DFT results

r²SCAN on HSE06 geometries run on α-aluminum(III) oxide, (Ca_{Al}–Ge_{Al}) defect complex, charge +1, spin 1/2, about C1 symmetry, nucleus: O with 4 Al at 1.87 to 2.18 Å and 1 O at 2.12 Å, with the most spin finished: ¹⁷O quadrupolar coupling constant CQ = -7.31 MHz, spin density integrated over the atom's Voronoi cell = 0.446 electrons
r²SCAN on HSE06 geometries run on baddeleyite (zirconium(IV) oxide), Cr_{Zr}, charge -2, spin 2, about C1 symmetry, nucleus: O with 2 Zr at 1.96 to 1.97 Å, 2.66 Å from the atom with the most spin finished: ¹⁷O quadrupolar coupling constant CQ = 0.97 MHz, spin density integrated over the atom's Voronoi cell = 0.024 electrons
r²SCAN on HSE06 geometries run on m-hafnium(IV) oxide, (N_{O}–Ti_{Hf}) defect complex, charge +2, spin 1/2, on the O site with 3 Hf at a mean 2.08 Å, about C1 symmetry, nucleus: O with 1 Ti at 1.93 Å and 2 Hf at 2.13 to 2.20 Å, 2.46 Å from the atom with the most spin finished: ¹⁷O quadrupolar coupling constant CQ = -1.68 MHz, spin density integrated over the atom's Voronoi cell = 0.063 electrons
r²SCAN on HSE06 geometries run on HfZrO4 [Pc], Al on Zr's site next to N on O's site, polar orthorhombic phase, Hf and Zr in alternate (001) planes, charge -1, spin 1/2, on the O site with 1 Hf and 2 Zr at a mean 2.11 Å, about C1 symmetry, nucleus: O with 2 Hf at 2.12 to 2.27 Å and 2 Zr at 2.14 to 2.28 Å, 2.91 Å from the atom with the most spin finished: ¹⁷O quadrupolar coupling constant CQ = -1.00 MHz, spin density integrated over the atom's Voronoi cell = 0.020 electrons